orthorhombic CoAsO<sub>4</sub> (Pnc2) was studied in PBEsol (remark: doubtful: it includes the strain energy of another functional's geometry), where its relative energy E<sub>rel</sub> (reference: P2/m structure) equals 27.13 meV/atom.
SnSTe (P21/m) was studied in HSE06 (remark: doubtful: it includes the strain energy of another functional's geometry), where its relative energy E<sub>rel</sub> (reference: P2/m structure) equals 21.75 meV/atom.